DFT results

crystal & case & method & remark & result \\
\hline
pristine Mo(110) & reaction GaMe3 → GaMe2* + Me* (GaMe3 = trimethylgallium) at a full inhibitor layer of (dimethylamino)trimethylsilane (bound by SiMe3(NMe2) → SiC5H14N* + ½ H2; 2.0 per nm²), less one molecule per cell,, 1.54 nm² surface unit cell & optB88-vdW//r²SCAN+rVV10 & not checked against measurements & E(adsorbed products) − E(separated reactants) -2.56 eV \\
Ru(0001) with 1.0×10¹⁴ O/cm² on its terrace & etch step *RuO + *O → RuO2(g) (the Ru is an adatom, and takes O from the terrace), surface unit cell of 1.01 nm² & r²SCAN+rVV10 & not checked against measurements; a structure isn't fully relaxed; its electronic state is in doubt; the open-shell product is less sure & reaction energy to the separated products 5.73 eV; energy to desorb the gaseous product 5.27 eV; desorption energy of the gaseous product from its lowest adsorbed form found 5.45 eV \\
methyl-functionalized amorphous SiO2 (model of SiOCH) with 2.8 Si-CH3/nm² and 1.4 OH/nm² & reaction O-H* + MoO2Cl2 → O-MoO2Cl* + HCl at a full inhibitor layer of butylphosphonic acid (bound by BuPO3H2 + OH* → PC4H10O3* + H2O; 0.7 per nm²), 1.45 nm² surface unit cell & rev-vdW-DF2//r²SCAN+rVV10 & not checked against measurements; one patch of a glass that a learned potential made; the separated products may be too high; the slab may have a lower form & reaction energy from the separated reactants to the separated products 0.53 eV \\